DFT results

ordered Nb3Mo1.5W0.5 (Amm2) was studied in r2SCAN, where its N(E) within ~0.4 eV of E_F equals 0.844 states/eV per atom, its highest phonon frequency at q = 0 for the cell used in the calculation equals 241.7 cm⁻¹ and its mixing enthalpy with respect to I4/mmm Nb3Mo2 and I4/mmm Nb3W2 equals 0.464 meV/atom.